compound, space group, system, method, remark, result
beta-Si3N4, -, "silicon antisite on the nitrogen site paired with an aluminum dopant on a silicon site, N site in a shell of 3 Si, mean radius 1.73 Å, charge states +2 and +1 with net moments of 0 μB and 1 μB respectively", hybrid DFT (HSE06), it has rearranged away from the named sites; one charge is never the lowest (negative U); such energies were too low in their lab check, "vertical emission energy for radiative capture of an electron by the defect in charge state +2 2.36 eV; optical ionization energy (vertical) for electron detrapping from charge +1 5.62 eV; vertical luminescence energy for valence-band hole capture, initial defect charge +1 0.14 eV; vertical photoionization energy for hole emission from charge state +2 3.41 eV"
InGaZnO4, No. 10, "missing indium atom paired with a magnesium dopant on a zinc site, cations ordered, In site, first shell of 6 O with mean distance 2.19 Å, m_tot = 1 μB at q = -2 and 0 μB at q = -3", DFT (r2SCAN), the same atoms are lower as another defect; the pair isn't bound at some charges; such energies were too low in their lab check, vertical emission energy for radiative capture of an electron by the defect in charge state -2 0.70 eV; vertical photoionization energy for hole emission from charge state -2 1.09 eV
diamond cubic Si, No. 227, "copper at an interstitial site paired with substitutional tin, μ_tot(q = +1) = 0 μB, μ_tot(q = 0) = 1 μB", hybrid DFT (HSE06), depends on the cell's size; such energies were too low in their lab check, "vertical emission energy for radiative capture of an electron by the defect in charge state +1 0.07 eV; optical ionization energy (vertical) for electron detrapping from charge 0 0.08 eV; vertical luminescence energy for valence-band hole capture, initial defect charge 0 1.06 eV; vertical photoionization energy for hole emission from charge state +1 1.07 eV"
HfZrO4, No. 7, "antimony dopant on a hafnium site, M_tot = 1 μ_B at q = -2, M_tot = 0 μ_B at q = -3, metastable state at q = -2", DD-r2SCAN, one charge is never the lowest (negative U); the same atoms are lower as another defect; such values missed their lab check, vertical emission energy for radiative capture of an electron by the defect in charge state -2 0.21 eV; optical ionization energy (vertical) for electron detrapping from charge -3 2.46 eV
4H-SiC, -, "fluorine dopant on a carbon site paired with a carbon antisite on the silicon site, on a hexagonal Si lattice site and a quasi-cubic C lattice site, total spin moment 0 μB in the +1 charge state and 1 μB in the 0 charge state", DD-r2SCAN, may be a broken-symmetry spin state; such values missed their lab check, "vertical emission energy for radiative capture of an electron by the defect in charge state +1 0.57 eV; optical ionization energy (vertical) for electron detrapping from charge 0 2.13 eV; vertical luminescence energy for valence-band hole capture, initial defect charge 0 1.37 eV; vertical photoionization energy for hole emission from charge state +1 2.94 eV"
cubic Y2O3, -, "native oxygen interstitial, μ_tot(q = +1) = 1 μB, μ_tot(q = 0) = 0 μB", hybrid DFT (HSE06), such energies were too low in their lab check, vertical emission energy for radiative capture of an electron by the defect in charge state +1 3.25 eV
rutile GeO2, -, "gold dopant on a germanium site, M_tot = 0 μ_B at q = +1, M_tot = 1 μ_B at q = 0, metastable state at q = 0", hybrid DFT (HSE06), such energies were too low in their lab check, "vertical emission energy for radiative capture of an electron by the defect in charge state +1 0.66 eV; optical ionization energy (vertical) for electron detrapping from charge 0 2.91 eV; vertical luminescence energy for valence-band hole capture, initial defect charge 0 0.86 eV; vertical photoionization energy for hole emission from charge state +1 3.12 eV"
wurtzite AlN, P63mc, "interstitial N, net spin 2 μB at charge +1 and 1 μB at charge 0", HISS, such values missed their lab check, "vertical emission energy for radiative capture of an electron by the defect in charge state +1 2.66 eV; optical ionization energy (vertical) for electron detrapping from charge 0 5.39 eV; vertical luminescence energy for valence-band hole capture, initial defect charge 0 1.23 eV; vertical photoionization energy for hole emission from charge state +1 3.95 eV"
CuAu-type InGaAs2, -, "titanium dopant on a gallium site, μ_tot(q = +1) = 0 μB, μ_tot(q = 0) = 1 μB", DD-r2SCAN, such values missed their lab check, "vertical emission energy for radiative capture of an electron by the defect in charge state +1 0.18 eV; optical ionization energy (vertical) for electron detrapping from charge 0 0.47 eV; vertical luminescence energy for valence-band hole capture, initial defect charge 0 0.19 eV; vertical photoionization energy for hole emission from charge state +1 0.47 eV"
alpha-Al2O3, R-3c, "La on Al's site next to a vacancy of O, net spin 0 μB at charge +2 and 1 μB at charge +1, in a metastable form at charge +1", hybrid DFT (HSE06), such energies were too low in their lab check, "vertical emission energy for radiative capture of an electron by the defect in charge state +2 2.31 eV; optical ionization energy (vertical) for electron detrapping from charge +1 5.21 eV; vertical luminescence energy for valence-band hole capture, initial defect charge +1 2.91 eV; vertical photoionization energy for hole emission from charge state +2 5.81 eV"
zinc-blende BN, -, "missing nitrogen atom, μ_tot(q = +1) = 0 μB, μ_tot(q = 0) = 1 μB", DD-r2SCAN, such values missed their lab check, "vertical emission energy for radiative capture of an electron by the defect in charge state +1 0.91 eV; optical ionization energy (vertical) for electron detrapping from charge 0 2.73 eV; vertical luminescence energy for valence-band hole capture, initial defect charge 0 3.95 eV; vertical photoionization energy for hole emission from charge state +1 5.77 eV"
monoclinic HfO2, -, "missing oxygen atom paired with a silicon dopant on a hafnium site, O site in a shell of 3 Hf, mean radius 2.08 Å, charge states -1 and -2 with net moments of 1 μB and 0 μB respectively", DFT (r2SCAN), the host also self-traps holes; such energies were too low in their lab check, "vertical luminescence energy for valence-band hole capture, initial defect charge -2 3.73 eV"
hafnon (HfSiO4), -, "silicon antisite on the hafnium site, μ_tot(q = 0) = 0 μB, μ_tot(q = -1) = 1 μB", HISS, such values missed their lab check, "vertical emission energy for radiative capture of an electron by the defect in charge state 0 0.14 eV; optical ionization energy (vertical) for electron detrapping from charge -1 4.87 eV; vertical luminescence energy for valence-band hole capture, initial defect charge -1 3.33 eV; vertical photoionization energy for hole emission from charge state 0 8.06 eV"
wurtzite GaN, -, "missing nitrogen atom paired with a zinc dopant on a gallium site, μ_tot(q = +1) = 1 μB, μ_tot(q = 0) = 0 μB", DD-r2SCAN, one charge is never the lowest (negative U); such values missed their lab check, "vertical emission energy for radiative capture of an electron by the defect in charge state +1 1.58 eV; optical ionization energy (vertical) for electron detrapping from charge 0 3.43 eV; vertical luminescence energy for valence-band hole capture, initial defect charge 0 0.26 eV; vertical photoionization energy for hole emission from charge state +1 2.11 eV"
periclase (MgO), -, "titanium dopant on a magnesium site, μ_tot(q = +2) = 0 μB, μ_tot(q = +1) = 1 μB", hybrid DFT (HSE06), such energies were too low in their lab check, "vertical emission energy for radiative capture of an electron by the defect in charge state +2 2.16 eV; optical ionization energy (vertical) for electron detrapping from charge +1 4.76 eV; vertical luminescence energy for valence-band hole capture, initial defect charge +1 1.78 eV; vertical photoionization energy for hole emission from charge state +2 4.38 eV"
rutile (TiO2), -, "ruthenium dopant on a titanium site, μ_tot(q = 0) = 2 μB, μ_tot(q = -1) = 1 μB", DD-r2SCAN, depends on the cell's size; the host also self-traps holes; such values missed their lab check, "vertical luminescence energy for valence-band hole capture, initial defect charge -1 1.55 eV; vertical photoionization energy for hole emission from charge state 0 2.92 eV"